Calculated properties

At the RPA on RPBE's orbitals, for r²SCAN's lowest face level, tetragonal Al4 Rh1 Si2 Tb2 [I4/mmm] shows a surface energy by the RPA of 1.28 J/m².
According to a hydrogen-like model (on r²SCAN's band mass), a H interstitial defect (H_i) in half-Heusler YAuSn [F-43m] (remark: a hydrogen-like estimate) has a defect's acceptor level, above the valence-band top of 0.02 eV and a defect's deepest level, from the nearer band edge of 0.02 eV.